Q: What does PBEsol on r²SCAN+rVV10 geometries give for an antipolar Pbca HfO$_{2}$ (001) slab in vacuum (5 cation layers) (indices based on a 10.0 × 5.2 × 5.0 Å unit cell, bare surfaces) (remark: not checked against measurements)?
A: The γ$_{surf}$ (mean of both faces) is 1.77 J m⁻², the energy with respect to the bulk monoclinic (P21/c) phase is 618.5 meV per cation, the energy of the parent bulk crystal relative to the bulk monoclinic (P21/c) phase is 42.3 meV per cation and the absolute vacuum-level difference between the two surfaces is 0.00 eV.

Q: What does r²SCAN+rVV10 give for an unsupported ($\bar{1}$01) nanosheet comprising 8 cationic layers of m-Hf$_{0.5}$Zr$_{0.5}$O$_{2}$ (P21/c) (alternating Hf and Zr planes, 4 H$_{2}$O adsorbed per 35 Å² cell on each surface) (remark: this method missed its lab check)?
A: The γ$_{surf}$ (mean of both faces, relative to the crystal and free H2O at 0 K) is -0.63 J m⁻² and the adsorption energy per H$_{2}$O relative to the bare film (negative if favorable) is -1.288 eV.

Task: estimate the one-shot HSE06 on r²SCAN+rVV10 orbitals and geometries result for a freestanding (010)-oriented ZrO$_{2}$ thin film 8 cation layers thick, cut from the ferroelectric orthorhombic Pca2_1 phase (polar direction c, at the film's own equilibrium in-plane lattice, areas of the bulk-truncated cell, no surface passivation) (remark: not checked against measurements).
Answer: γ$_{surf}$ (mean of both faces) 1.73 J m⁻², energy with respect to the bulk monoclinic (P21/c) phase 424.9 meV per cation and energy of the parent bulk crystal relative to the bulk monoclinic (P21/c) phase 62.4 meV per cation

Q: What does PBEsol on r²SCAN+rVV10 geometries give for a free-standing slab model of the anatase (I41/amd) TiO$_{2}$ (100) surface containing 9 cation layers (bare surfaces) (remark: not checked against measurements)?
A: The γ$_{surf}$ (mean of both faces) is 0.71 J m⁻² and the absolute vacuum-level difference between the two surfaces is 0.01 eV.

Task: estimate the r²SCAN on r²SCAN+rVV10 geometries result for a (11$\bar{2}$0)-cut slab of B4 (wurtzite, P63mc) GaN with 10 cationic layers and vacuum on both sides (pristine surfaces, ε$_{biaxial}$ = +2%) (remark: not checked against measurements).
Answer: γ$_{surf}$ (mean of both faces, relative to the equally strained crystal) 1.84 J m⁻², energy relative to the bulk wurtzite (P63mc) phase without strain 361.8 meV per cation, energy of the equally strained crystal that it was cut from relative to the bulk wurtzite (P63mc) phase without strain 18.9 meV per cation and absolute vacuum-level difference between the two surfaces 0.00 eV

Q: What does rev-vdW-DF2 give for a (100)-oriented surface of Rh$_{2}$Si in Pnma (outer planes as cut: Rh/Rh/Rh/Si at depths of 0.0/0.3/1.0/1.3 Å, axes: 5.5 × 3.9 × 7.4 Å) (remark: not checked against measurements)?
A: The γ$_{surf}$ (at mid-range chemical potentials) is 2.68 J m⁻², the γ$_{surf}$ (Si-poor limit) is 2.55 J m⁻² and the γ$_{surf}$ (Si-rich limit) is 2.81 J m⁻².